According to transition-state theory on r2SCAN+rVV10, the reaction Si-N + H2 → Si-H + H-N of one molecule with one Si-N bond in hydrogenated amorphous silicon carbonitride (SiCN:H) with 39% H (modelled as Si36N22C28H54) (at one 1.73 Å bond picked as typical, with the attacked Si bonded to 2 N and 2 C, and the leaving N to 1 H and 2 Si at angles of 121° and 123° to the bond) (remark: not checked against measurements; the glass is a bond-switching model; no tunnelling or back reaction) has a base-10 logarithm of the ZPE-inclusive rate prefactor in s⁻¹ at 25 °C of 10.9, a log10(k/s⁻¹) at 400 °C, with the molecule already next to the bond of -6.3, a lg r at 400 °C (reaction frequency r per bond in s⁻¹, gas uptake equilibrated at 1 bar) of -10.8, a base-10 logarithm of the ZPE-inclusive rate prefactor in s⁻¹ at 400 °C of 10.7, a log10(k/s⁻¹) at 900 °C, with the molecule already next to the bond of 0.8 and a lg r at 900 °C (reaction frequency r per bond in s⁻¹, gas uptake equilibrated at 1 bar) of -3.6.
At the transition-state theory on r2SCAN+rVV10 level, the reaction Si-H + HF → Si-F + H2 of one molecule with one Si-H bond in amorphous SiC:H with a hydrogen content of 42 at.% (simulation cell Si40C44H60) (for a single site chosen for its low-energy product, bond length 1.5 Å, the Si under attack bound to 1 H and 3 C and the departing H to 1 Si) (remark: not checked against measurements; the glass is a bond-switching model; no tunnelling or back reaction) shows a base-10 logarithm of the ZPE-inclusive rate prefactor in s⁻¹ at 25 °C of 13.4, a log10(k/s⁻¹) at 400 °C, with the molecule already next to the bond of 1.6, a lg r at 400 °C (reaction frequency r per bond in s⁻¹, gas uptake equilibrated at 1 bar) of -1.6, a base-10 logarithm of the ZPE-inclusive rate prefactor in s⁻¹ at 400 °C of 12.7, a log10(k/s⁻¹) at 900 °C, with the molecule already next to the bond of 6.1 and a lg r at 900 °C (reaction frequency r per bond in s⁻¹, gas uptake equilibrated at 1 bar) of 1.7.
At the transition-state theory on r2SCAN+rVV10 level, the reaction Si-O + CH3OH → Si-OCH3 + H-O of one molecule with one Si-O bond in low-k organosilicate glass (SiCOH) with a 2:3 CH3:Si ratio (Si27C18O45H54 supercell) (at one 1.63 Å bond selected for low transition-state and product energies, attacked Si coordinated by 4 O, leaving O by 2 Si, Si–O–Si angle 126°) (remark: not checked against measurements; the glass is a bond-switching model; no tunnelling or back reaction) shows a base-10 logarithm of the ZPE-inclusive rate prefactor in s⁻¹ at 25 °C of 13.6, a log10(k/s⁻¹) at 400 °C, with the molecule already next to the bond of 3.0, a lg r at 400 °C (reaction frequency r per bond in s⁻¹, gas uptake equilibrated at 1 bar) of -1.0, a base-10 logarithm of the ZPE-inclusive rate prefactor in s⁻¹ at 400 °C of 12.6, a log10(k/s⁻¹) at 900 °C, with the molecule already next to the bond of 6.8 and a lg r at 900 °C (reaction frequency r per bond in s⁻¹, gas uptake equilibrated at 1 bar) of 1.4.
At the transition-state theory on r2SCAN+rVV10 level, the reaction P=O + HF → P(F)-OH of one molecule with one P=O bond in borophosphosilicate glass with three B and two P to 14 Si (modelled as Si28B6P4O75) (at one 1.45 Å bond picked as typical, with the attacked P bonded to O at 1.45, O at 1.57, O at 1.57 and O at 1.58 Å, and the double bond's O to P at 1.45 Å, the 2nd of 2 such) (remark: not checked against measurements; the glass is a bond-switching model; no tunnelling or back reaction) shows a base-10 logarithm of the ZPE-inclusive rate prefactor in s⁻¹ at 25 °C of 12.8, a log10(k/s⁻¹) at 400 °C, with the molecule already next to the bond of 3.4, a lg r at 400 °C (reaction frequency r per bond in s⁻¹, gas uptake equilibrated at 1 bar) of 2.8, a base-10 logarithm of the ZPE-inclusive rate prefactor in s⁻¹ at 400 °C of 12.4, a log10(k/s⁻¹) at 900 °C, with the molecule already next to the bond of 7.1 and a lg r at 900 °C (reaction frequency r per bond in s⁻¹, gas uptake equilibrated at 1 bar) of 4.1.
According to transition-state theory on r2SCAN+rVV10, the reaction Si-C + H2 → Si-H + H-C of one molecule with one Si-C bond in amorphous SiOCN with 11% H (modelled as Si40O40N18C10H14) (at one 1.93 Å bond picked as typical, with the attacked Si bonded to 1 O, 1 N and 2 C, and the leaving C to 4 Si at angles of 102°, 107° and 113° to the bond) (remark: not checked against measurements; the glass is a bond-switching model; other bonds change too; no tunnelling or back reaction) has a base-10 logarithm of the ZPE-inclusive rate prefactor in s⁻¹ at 25 °C of 13.8, a log10(k/s⁻¹) at 400 °C, with the molecule already next to the bond of 6.0, a lg r at 400 °C (reaction frequency r per bond in s⁻¹, gas uptake equilibrated at 1 bar) of -15.1, a base-10 logarithm of the ZPE-inclusive rate prefactor in s⁻¹ at 400 °C of 13.3, a log10(k/s⁻¹) at 900 °C, with the molecule already next to the bond of 8.9 and a lg r at 900 °C (reaction frequency r per bond in s⁻¹, gas uptake equilibrated at 1 bar) of -6.0.
At the transition-state theory on r2SCAN+rVV10 level, the reaction Si-C + NH3 → Si-NH2 + H-C of one molecule with one Si-C bond in hybrid organosilica glass (SiCOH) with CH2 substituted for one in four bridging oxygens (simulation cell Si32C16O48H32) (attack on Si bonded to 2 O and 2 C, cleaving one typical 1.87 Å bond to C that carries 2 H and 2 Si, at 108°, 108° and 120° to that bond) (remark: not checked against measurements; the glass is a bond-switching model; no tunnelling or back reaction) shows a base-10 logarithm of the ZPE-inclusive rate prefactor in s⁻¹ at 900 °C of 12.5.
At the transition-state theory on r2SCAN+rVV10 level, the reaction Si-O + H2O → Si-OH + H-O of one molecule with one Si-O bond in amorphous SiO2 (low density) (one representative site, d(Si–O) = 1.63 Å, ∠Si–O–Si = 127°, attacked Si bound to 4 O, leaving O to 2 Si) (remark: not checked against measurements; the glass is a bond-switching model; no tunnelling or back reaction) shows a base-10 logarithm of the ZPE-inclusive rate prefactor in s⁻¹ at 900 °C of 10.4.
At the transition-state theory on r2SCAN+rVV10 level, the reaction Si-O + H2 → Si-H + H-O of one molecule with one Si-O bond in carbon-doped oxide (SiCOH) with one CH3 per Si (amorphous Si22C22O33H66 model) (at a typical Si–O–Si linkage of 148°, breaking bond 1.63 Å, target Si bonded to 3 O and 1 C, leaving O to 2 Si) (remark: not checked against measurements; the glass is a bond-switching model; no tunnelling or back reaction) shows a base-10 logarithm of the ZPE-inclusive rate prefactor in s⁻¹ at 900 °C of 10.6.
At the transition-state theory on r2SCAN+rVV10 level, the reaction Si-O + HBr → Si-Br + H-O of one molecule with one Si-O bond in amorphous Si2N2O (at one 1.6 Å bond picked as typical, with the attacked Si bonded to 3 O and 1 N, and the leaving O to 2 Si at an angle of 145° to the bond) (remark: not checked against measurements; a learned potential made the glass; other bonds change too; the attacked bond doesn't fully break; no tunnelling or back reaction) shows a base-10 logarithm of the ZPE-inclusive rate prefactor in s⁻¹ at 900 °C of 12.8.
According to transition-state theory on r2SCAN+rVV10, the reaction Si-C + H2O → Si-OH + H-C of one molecule with one Si-C bond in SiCO glass without hydrogen (carbon content 9 at.%, represented by Si42C10O64) (scission of one typical 1.89 Å bond, first shell of attacked Si: 3 O + 1 C, of departing C: 4 Si, Si–C–Si angles involving this bond 107°, 114° and 117°) (remark: not checked against measurements; the glass is a bond-switching model; no tunnelling or back reaction) has a base-10 logarithm of the ZPE-inclusive rate prefactor in s⁻¹ at 25 °C of 14.4, a log10(k/s⁻¹) at 400 °C, with the molecule already next to the bond of -6.0, a lg r at 400 °C (reaction frequency r per bond in s⁻¹, gas uptake equilibrated at 1 bar) of -12.9, a base-10 logarithm of the ZPE-inclusive rate prefactor in s⁻¹ at 400 °C of 13.2, a log10(k/s⁻¹) at 900 °C, with the molecule already next to the bond of 1.8 and a lg r at 900 °C (reaction frequency r per bond in s⁻¹, gas uptake equilibrated at 1 bar) of -5.3.